Calculated properties

SnF4 in C2/c was studied in r2SCAN+D3(BJ), where its average electron effective mass equals 0.52 m_e.

InSH in Pm, monoclinic ([001] axis strained uniaxially by -1%) was studied in SCAN+rVV10, where its average electron effective mass equals 0.33 m_e.